| Compound | Functional | Energy from the start [eV] |
|---|---|---|
| HfO2: polar orthorhombic HfO2 with 1 Sr and 2 H added, and 1 Hf and 1 O removed, in charge state +1, structure 7ec470 | PBEsol | -0.73 |
| Si: the Si(001) surface with 1 C, 3 O and 2 H added, structure 61cb94 | PBEsol | -5.01 |